First-principles data

crystal & space group & system & method & remark & net magnetization [μB/atom] \\
\hline
CdMnTe$_{2}$ & P$\bar{3}$m1 & (10$\bar{1}$0) facet, 14.7 Å thick film & DFT (PBE) & not the ground state & 1.2 \\
Co & - & (001) film, about 14 Å thick & DFT (PBE) & - & 1.6 \\